crystal & symmetry & theory & remark & result \\
\hline
K2CdGeTe4 & I-4 & rev-vdW-DF2 & - & directionally averaged hole effective mass (harmonic mean) 0.452 mₑ \\
Ba₂HfPdO₆ & Fm3̄m & r²SCAN & doubtful & directionally averaged hole effective mass (harmonic mean) 2.684 mₑ \\
KHBr₂ & R3̄m & GGA-PBEsol & - & directionally averaged hole effective mass (harmonic mean) 1.504 mₑ; arithmetic mean of the Voigt and Reuss shear moduli 1.55 GPa; VRH-averaged elastic modulus E 4.42 GPa; C11 11.11 GPa; C12 8.07 GPa \\
RbY₂TlSe₄ & P6̄m2 & TASK & - & directionally averaged hole effective mass (harmonic mean) 1.121 mₑ \\